Calculated properties

Within PBE+D3(BJ), a 2D slab of ZrSnS2Se2 [P2/m] (1 ML) is found to have an energy of formation of -0.8 eV/atom.
Within LDA+SOC, Ti3Mo2WSe12 [P-62m] (remark: doubtful: it includes the strain energy of another functional's geometry) is found to have an energy of formation of -0.8 eV/atom.